anatase TiO2 supercell of 16 formula units with 1 Ga and 1 V substituting for Ti, relaxed to zero stress, lowest-energy configuration sampled, SG P1, axes as in ideal anatase, a ≤ b; PBEsol on r2SCAN+rVV10 geometries (remark: not checked against measurements); average a-axis dynamical effective charge of titanium: 6.47 e; average Z*bb(Ti): 6.36 e; mean titanium Born dynamical charge along c: 5.69 e; average a-axis dynamical effective charge of vanadium: 6.88 e; average Z*bb(V): 6.33 e; mean vanadium Born dynamical charge along c: 6.06 e